## InGaP2 (001)/nickel monoboride interface
r²SCAN results
interface energy E_int: 0.72 J m⁻²

## indium phosphide (110)/trimolybdenum phosphide interface
r²SCAN results
interface energy E_int: 1.00 J m⁻²

## indium arsenide (100)/palladium antimonide interface
r²SCAN results
interface energy E_int: 0.67 J m⁻²

## AlGaN2 (10-10)/palladium monosilicide interface
r²SCAN results
interface energy E_int: 1.49 J m⁻²

## WRh3 on 3C-SiC(001)
r²SCAN results
interface energy E_int: 1.39 J m⁻²

## Mg2Au on 6H-SiC(000-1)
r²SCAN results
interface energy E_int: 1.59 J m⁻²

## MoSi2 on Si(111), with segregated Bi
r²SCAN results
interface energy E_int: 1.85 J m⁻²

## germanium (110)/Nb4N5 interface
r²SCAN results
interface energy E_int: 1.70 J m⁻²

## 4H-SiC (000-1)/rhenium diboride interface
r²SCAN results
interface energy E_int: 2.03 J m⁻²

## InAlAs2 (001)/lithium interface
r²SCAN results
interface energy E_int: -2.60 J m⁻²

## N-terminated diamond (100)/TiCr2 interface
r²SCAN results
interface energy E_int: 1.41 J m⁻²

## gallium nitride (10-10)/titanium monoselenide interface
r²SCAN results
interface energy E_int: 0.11 J m⁻²

## Mo3Si on Si(111), with segregated B
r²SCAN results
interface energy E_int: 1.36 J m⁻²

## InGaAs2 (001)/NbGa3 interface
r²SCAN results
interface energy E_int: 0.85 J m⁻²

## N-terminated diamond (100)/La5Si3 interface
r²SCAN results
interface energy E_int: 1.67 J m⁻²

## 3C-SiC (100)/ruthenium aluminide interface
r²SCAN results
interface energy E_int: 1.94 J m⁻²

## 6H-SiC (0001)/Ir2Si interface
r²SCAN results
interface energy E_int: 1.05 J m⁻²

## diamond (111)/iridium oxide interface
r²SCAN results
interface energy E_int: 2.34 J m⁻²

## gallium arsenide (100)/Sc5Sn3 interface
r²SCAN results
interface energy E_int: -0.60 J m⁻²

## Lu on 4H-SiC(0001)
r²SCAN results
interface energy E_int: 0.43 J m⁻²

## aluminum antimonide (110)/hafnium interface
r²SCAN results
interface energy E_int: 0.35 J m⁻²

## LaSi2 on β-Ga2O3(001)
r²SCAN results
interface energy E_int: -1.90 J m⁻²

## germanium (111)/Ti2Ga3 interface
r²SCAN results
interface energy E_int: 0.76 J m⁻²

## silicon (100)/gadolinium monosilicide interface, with segregated Er
r²SCAN results
interface energy E_int: 0.44 J m⁻²